Computed values

NdTlSe2 (R-3m) by r²SCAN+rVV10 shifted to the HSE06 gap (remark: 4f levels left out) => calculated E_onset − Eg 0.90 eV, optical absorption edge at 10 μm⁻¹ (direct transitions only) 3.32 eV, direct absorption coefficient at 589 nm 0.00 per μm, theoretical maximum power conversion efficiency of a 0.5 μm thick solar cell from direct absorption 6.7 %
TiTaNbMo (Imm2) by r2SCAN => density of states at the Fermi level 1.03 per eV per atom
Co2TlNaCl6 (C2/c) by r²SCAN+U+rVV10 => Co-site Vzz -1.80 ×10²¹ V/m², asymmetry parameter η of the Co EFG tensor 0.48, magnitude of the Co quadrupole coupling constant 18.3 MHz, position of the highest-frequency peak in the cobalt NQR spectrum 3.83 MHz
Zn3Rh2Ba (Cmcm) by r2SCAN => shear modulus μ 24.4 GPa, E-modulus 66.9 GPa, Poisson ratio (ν) 0.37, density ρ 7.71 g cm⁻³, B 82.9 GPa, Ranganathan–Ostoja-Starzewski anisotropy index 1.1